Computed values

compound, symmetry, case, theory, conduction-electron plasma energy [eV]
Al2CaB6, "Pbam, orthorhombic", -, "r2SCAN, from the optical spectrum", 4.72
Chevrel-phase Mo6KS8, -, "wavelength: 555, thickness: 200", "r2SCAN, from the optical spectrum", 1.43
ScYSe2, "R-3m, rhombohedral", -, "r2SCAN, from the optical spectrum", 5.74
In9Ni2K, "P6/mmm, hexagonal", "wavelength: 633, thickness: 10", "PBEsol, from the optical spectrum", 3.98
Mg2Na2KSb4, "P4/nmm, tetragonal", -, "r2SCAN, from the optical spectrum", 4.66
PtSbTe, P213, -, "r2SCAN+rVV10, from the optical spectrum", 4.01
SnSiP, "P-3m1, trigonal", "wavelength: 633, thickness: 10", "r2SCAN, from the optical spectrum", 4.58
SnHgK, "P6_3/mmc, hexagonal", -, "r2SCAN+rVV10, from the optical spectrum", 3.58
Bi5Cd2Li5, "P4mm, tetragonal", -, "r2SCAN+rVV10, from the optical spectrum", 7.44
L21 GaPd2Sc, -, -, "r2SCAN, from the optical spectrum", 5.94
LiMgAgIn, F-43m, -, "r2SCAN, from the optical spectrum", 7.05
PtOs2Zr3, "P-3m1, trigonal", -, "r2SCAN, from the optical spectrum", 4.30
Sc2Mo3Sn4, Immm, "wavelength: 250, thickness: 10", "r2SCAN, from the optical spectrum", 3.00
AlScB4, "P6/mmm, hexagonal", "wavelength: 555, thickness: 10", "PBEsol, from the optical spectrum", 5.74
1T-lithium titanium disulfide, -, -, "r2SCAN+rVV10, from the optical spectrum", 2.55
Sc2RuRh5C, I4mm, -, "r2SCAN, from the optical spectrum", 5.07
iridium(VI) oxide, "Cmcm, orthorhombic", -, "r2SCAN, from the optical spectrum", 3.63
Lu2H5, "R-3m, rhombohedral", -, "r2SCAN+rVV10, from the optical spectrum", 3.98
Hg5Mg4Ba, "P4/mmm, tetragonal", -, "r2SCAN+rVV10, from the optical spectrum", 6.29
VScC2, "R-3m, rhombohedral", -, "r2SCAN, from the optical spectrum", 3.41
Ca2NiIrN2, P42/mnm, -, "r2SCAN+rVV10, from the optical spectrum", 4.36
Cu5Li9Si5, "R3m, rhombohedral", -, "r2SCAN, from the optical spectrum", 5.42
Ga5PdCa3, "P-62m, hexagonal", -, "r2SCAN, from the optical spectrum", 5.21
CaGeSb2, "P4/mmm, tetragonal", -, "r2SCAN, from the optical spectrum", 7.53